| Formula | Space group | Functional | ΔH_mix relative to NbGa₃ (I4/mmm) and NbAl₃ (I4/mmm) [meV atom⁻¹] |
|---|---|---|---|
| Nb₂AlGa₅ | Cmmm | PBE | 12.76 |